First-principles data

Task: estimate the r2SCAN-L result for MgLa₃Fe [Pm-3m].
Answer: formation energy 0.02 eV per atom